Calculated properties

Crystal  Space group  Functional  Remark  Formation energy [eV/atom]
Hf1 N2 Zr1  P-6m2, hexagonal  PET-MAD-S 1.6 (machine-learned potential)  -  -2.0
C1 N2 Nb1 Zr2  P-3m1, trigonal  PBE  doubtful: it includes the strain energy of another functional's geometry  -1.3
Mg2 Sb1  Fm-3m, cubic  PET-MAD-S 1.6 (machine-learned potential)  -  -0.3
BGaP2  R3m  PBEsol  -  -0.2